First-principles data

We ran binary-encounter-Bethe (BEB) theory on G0W0 levels//ωB97X-D3(BJ) on gaseous Ni(C2H4) (name: (ethylene)nickel) (remark: not checked against measurements) and found that its Maxwellian EII rate coefficient at kT_e = 2 eV is 1.1e-15 m³/s, its Maxwellian EII rate coefficient at kT_e = 3 eV is 5.3e-15 m³/s, its Maxwellian EII rate coefficient at kT_e = 5 eV is 2.3e-14 m³/s and its Maxwellian EII rate coefficient at kT_e = 10 eV is 9.3e-14 m³/s.